Simulation summary

| compound | case | functional | remark | ΔE_seg (bulk Mo substitutional reference, negative = exothermic segregation) [eV] |
|---|---|---|---|---|
| tungsten at the Σ9 (221)[1-10] symmetric tilt grain boundary in bcc molybdenum | solute replacing Mo at 3.2 Å from the GB plane, coverage of 1 atom per 0.89 nm² | DFT-r2SCAN | this method missed its lab check | 0.04 |